the reaction MoOI3* → MoOI2* + I* on Mo/Si-terminated tetragonal MoSi2(110) / rev-vdW-DF2 / Mo-I distance in the transition state (breaking bond) 3.82 Å / magnitude of the transition state's imaginary frequency (rigid slab) 17 cm-1 / net Bader charge on the adsorbate in the transition state -1.08 e / zero-point correction to the forward barrier 0.00 eV
gallium antimonide (GaSb), bromine-for-antimony substitution / G0W0 from r2SCAN + r2SCAN+rVV10 relaxation energies (remark: an unsure finite-size correction; not converged with the cell's size; spin-orbit coupling matters here, and is left out; not checked against measurements) / transition level above valence band (+1/0) 0.94 eV
gaseous LaCl2(OSiMe3), name: dichloro(trimethylsiloxo)lanthanum / G0W0@ωB97X-D3(BJ)//ωB97X-D3(BJ) (remark: not checked against measurements) / binding energy of occupied level 1 (counted from the highest, with levels of like energy grouped) 10.4 eV / binding energy of occupied level 2 (counted from the highest, with levels of like energy grouped) 11.0 eV / binding energy of occupied level 3 (counted from the highest, with levels of like energy grouped) 11.3 eV / binding energy of occupied level 4 (counted from the highest, with levels of like energy grouped) 11.4 eV / binding energy of occupied level 5 (counted from the highest, with levels of like energy grouped) 11.8 eV / binding energy of occupied level 6 (counted from the highest, with levels of like energy grouped) 12.3 eV
AlCl2F adsorbed on Al-terminated Ni2Al3(10-11) / RPBE//rev-vdW-DF2 (remark: the same calculation in rev-vdW-DF2 missed its lab check) / adsorption energy (negative if bound) -1.92 eV / formation energy (against Al(s), HCl(g), HF(g) and H2(g)) -5.03 eV
Al(C2H5)(acac) adsorbed on Al/Cu-terminated θ-CuAl2(101), acac: acetylacetonate / r2SCAN+rVV10//rev-vdW-DF2 (remark: the same calculation in rev-vdW-DF2 missed its lab check) / formation energy (against Al(s), CH4(g), H2O(g) and H2(g)) 4.15 eV
aqueous-phase reaction of two molecules of HF with the low-k SiCOH model cluster Si(OSiH₃)(CH₃)₂–OSiH₃ that breaks the Si–O bond, 3 further explicit waters, etchant at 1 mol/L, its parts already together, direct path with no adduct / r2SCAN-D4/SMD//B3LYP-D4 (remark: this method missed its lab check; the change with temperature is unreliable) / log10 of the Eyring rate per bond in s⁻¹ (80 °C, 1 mol/L of preassociated etchant) 0.7
bare W(110) surface, C atom (bonded to O and W, and to 3 W of the surface; C-O 1.27 Å, C-W 2.23 Å, C-surface W 2.08 to 2.65 Å) of intact adsorbed W(CO)6, coverage 0.88 per nm² / PBEsol ΔSCF on r2SCAN+rVV10 geometries (remark: its lab check passed, but had no case like this; partly dissociated, with a bond stretched by over 18%; at best metastable, as a reacted form is lower) / core-level C 1s binding energy (from the Fermi level, calibrated to one measured line) 285.18 eV
diffusion of the pair of substitutional Cu and a vacancy on Ti sites along the Σ11 (113)[1-10] symmetric tilt grain boundary in rock-salt TiN / DFT (PBEsol) (remark: not checked against measurements) / migration barrier (along [1-10]) 1.85 eV / migration barrier (along [33-2]) 2.34 eV / migration barrier in the easiest direction minus the bulk's -1.14 eV / migration barrier in the easiest direction minus the bulk's, plus the segregation energy -3.31 eV
amorphous Ga-Zn oxide (Ga:Zn = 1:5), O atom (bonded to 2 Ga and 2 Zn; to 2 Ga and 1 Zn without the defect; 2.41 Å from the defect) at an O vacancy (charge +2; the missing O was bonded to 1 Ga and 3 Zn; nearest metals Ga at 2.0 Å, Zn at 2.1 Å, Zn at 2.6 Å, Zn at 2.7 Å and Ga at 3.2 Å) / DFT (r2SCAN) (remark: such values missed their lab check; a learned potential made the glass) / quadrupole coupling C_Q of ¹⁷O -4.04 MHz / field-gradient asymmetry η 0.07
gas-phase ligand exchange MoHCp(CO)3 + AlCl3 → MoHCl(CO)3 + AlCpCl2 / PBE0-D3(BJ)//ωB97X-D3(BJ) (remark: not checked against measurements) / reaction enthalpy at 298 K 174.6 kJ/mol
InAl₃P₄ (space group P4̄3m), scandium-for-indium substitution, an ordered alloy / DFT (r2SCAN) / distance from the Sc atom to its nearest neighbour, P (charge 0) 2.54 Å / displacement of the Sc atom from the lattice site (charge 0) 0.01 Å
amorphous multicomponent oxide with In, Ga and Zn cations in a mole ratio of 1:1:2, O atom (bonded to 2 In and 2 Zn; 3.58 Å from the defect) at interstitial H (charge -1; as a hydroxyl; nearest metals Ga at 2.3 Å, Ga at 2.4 Å, In at 2.8 Å, In at 2.8 Å and Zn at 2.9 Å) / DFT (r2SCAN) (remark: not checked against measurements; a learned potential made the glass; it may ionize in a larger cell; metals trap two of the electrons, and in HSE06 such forms are almost never as stable as charge +1; includes a lasting rearrangement of the glass; without the cell's charged background, about 0.2 eV higher per unit of positive charge; with the core hole its sign may differ) / initial-state O 1s binding-energy shift (relative to its element's mean in the defect-free film) 0.14 eV / initial-state O 1s binding-energy shift (relative to the same atom without the defect) -0.21 eV